Simulation summary

formula; system; theory; remark; result
Nd0.7Ca0.3O1.35/GaN; -; r2SCAN with hybrid band edges; "a learned potential made the glass; 4f levels left out"; valence-band offset (GaN minus Nd0.7Ca0.3O1.35) 0.033 eV
TiH2(112)/cubic GeTe(100); -; r2SCAN+rVV10; -; "shortest interatomic distance across the interface 2.40 Å; interfacial dipole -1.00 eV"
WP2/GaN(000-1) interface; -; r2SCAN with HSE06 band edges; this method failed its lab check; "n-type Schottky barrier 0.69 eV; p-type Schottky barrier 2.47 eV"
S_N at the AlN/GaN(0001) interface; 2.85×10¹⁴ cm⁻²; DFT (r2SCAN); -; "energy at the N site in bulk GaN relative to the main interface site -0.06 eV; ΔE (replacing N in GaN atomic layer 6, with respect to the main interface site) -0.02 eV; E(N site, 4th atomic layer of GaN) − E(main interface site) 0.00 eV; solute energy relative to the main interface site (substituted for N, second atomic layer on the GaN side) 0.10 eV; energy on the N site in the first atomic layer of AlN relative to the main interface site 0.42 eV; energy at the N site in bulk AlN relative to the main interface site 0.66 eV"